Within r²SCAN+D3(BJ), a (100) slab of lithium copper oxide (Li₅CuO₄) in #2 (film 13.2 angstroms in thickness) is found to have a surface energy of 0.96 J m-2.